Simulation summary

r²SCAN+D3(BJ)+SOC run on trigonal VSiC2 (P3m1) finished: N(E) within ~0.4 eV of E_F = 0.355 states/eV per atom
r²SCAN+rVV10 run on TaMoSe2Te2 (P3m1) finished: N(E) within ~0.4 eV of E_F = 0.321 states/eV per atom, spin polarization around the Fermi energy = -17.62 %